Computed values

Q: What does transition-state theory on r2SCAN+rVV10 (no better than guessing on published processes) give for the initial uptake of MoO2Cl2 with no inhibitor on bare Mo(110) surface against a hydroxylated ZrO₂(1̄11) surface of the monoclinic phase, with 4.5 bridging OH per nm² (precursor at 10 Pa) (remark: this method missed its lab check on sticking probabilities; first steps on ideal surfaces, not a film's selectivity; this approach missed its lab check on selectivity; uptake on Mo(110) may be too high; uptake on ZrO2 may be too high)?
A: The base-10 logarithm of the uptake rate on Mo(110) relative to ZrO₂ at 250 °C is 0.0, the base-10 logarithm of the uptake rate on Mo(110) relative to ZrO₂ at 400 °C is 0.0 and the base-10 logarithm of the uptake rate on Mo(110) relative to ZrO₂ at 550 °C is 0.0.